Calculated properties

With PBE0@PBE, we obtain for Ge4S2SeTe (Pm) (+2% biaxial strain in the (001) plane, other dimensions held) a theoretical smallest direct gap of 1.892 eV.
With PBEsol, we obtain for ScInO3 (#194) (-3% (10-10) biaxial strain) a mean in-plane stress, positive in tension of -7.254 GPa.
Calculations on Ta5NbN6 (R3) with WC yield a theoretical band gap of 0.00 eV.
With PBE, we obtain for AgAlSeS (#24) a bulk modulus of 57 GPa.
Calculations on Heusler Ru2TiSn (Fm-3m) (on the lattice of Ru2FeSn) with r2SCAN yield a longitudinal speed of sound in a polycrystal of 6.561 km/s, a transverse speed of sound in a polycrystal of 3.599 km/s and an elastic Debye temperature of 486.6 K.
With r2SCAN+D3(BJ), we obtain for Se (#12) a shortest distance from Se to another atom of 2.612 Å.
With PBE, we obtain for ordered AlP0.5As0.5 (#160) an elastic constant C13 of 37.32 GPa, an elastic constant C33 of 149.4 GPa, an elastic constant C44 of 38.27 GPa, a Poisson's ratio (Hill average) of 0.257, a Vickers hardness (empirical estimate) of 6.543 GPa and a longitudinal speed of sound in a polycrystal of 6.649 km/s.
With PET-OMAD-S (machine-learned potential), we obtain for BeCd3Zn3Se7 (#160) a shear modulus (Hill average) of 21.97 GPa, a Young's modulus (Hill average) of 58.44 GPa, an elastic constant C11 of 86.49 GPa, an elastic constant C12 of 39.94 GPa, an elastic constant C13 of 38.68 GPa and an elastic constant C33 of 111.7 GPa.
Calculations on Ti2MoRu (#10) with PBEsol yield a volume of 14.8 Å³/atom.
Calculations on InGaPSb (#160) (-1% (0001) biaxial strain) with PBEsol yield a lattice constant a of 4.186 Å, a lattice constant c of 42.06 Å, a density of 5.265 g/cm³, a mean distance to the nearest neighbour of 2.509 Å, a shortest distance from P to its first shell of neighbours of 2.358 Å and a longest distance from P to its first shell of neighbours of 2.559 Å.
With PBE0, we obtain for TiSe2O6 (#14) (+1.6% (001) biaxial strain) a theoretical smallest direct gap of 4.743 eV.
With rVV10, we obtain for GeBiSbTe4 (#166) an electron effective mass of 0.13 m_e.
With r2SCAN, we obtain for an atomically thin sheet of MoSTe (+2% uniaxial strain along the shortest lattice vector, other dimensions fixed) an electron effective mass of 0.56 m_e.
With PET-MAD-S 1.6 (machine-learned potential), we obtain for PtPd3Ge2Si2 (#6) ([100]–[010] shear strain: +1.12%) an energy relative to the unstrained cell of 0.421 meV/atom and a shear stress of 0.791 GPa.
Calculations on In2GeSiO7 (#8) with r2SCAN yield a volume of 12.5 Å³/atom.
Calculations on ScGa2AlO6 (#146) with LDA (remark: without LO-TO splitting) yield a highest zone-center phonon of 695 cm-1.
Experiment gives unstrained SrTiO3 (cubic perovskite, Pm-3m) a band gap of 3.25 eV. Calculations on cubic SrTiO3 (#221) (+1.6% strain along [110], no Poisson relaxation) with PBEsol yield a theoretical band gap of 1.78 eV.
With PET-OMAD-S (machine-learned potential), we obtain for NaAgSc2Te4 (#123) a lowest optical phonon at the zone centre (negative if imaginary) of -50.87 cm⁻¹.
Calculations on a sheet of Al2SeS (on the lattice of Ga2SeS) with optB88-vdW yield a theoretical smallest direct gap of 2.293 eV.
With PBEsol, we obtain for alpha-Ga4GeO8 a theoretical smallest direct gap of 2.272 eV.
Calculations on NiRu (#221) (pressure: 1.5 GPa) with PBE yield a volume of 12.3 Å³/atom.
Calculations on HfSi2O6 (#21) with r2SCAN yield an electron effective mass of 0.56 m_e.
With PBE, we obtain for GeSi3C3Sn (Pmm2) (+3% uniaxial strain along [100]) a volume of 14.0 Å³/atom.
With PBEsol, we obtain for an atomically thin sheet of ordered MoS1.5Se0.5 (under an in-plane biaxial strain of -1.2%) (remark: doubtful) an ionization potential of 5.92 eV.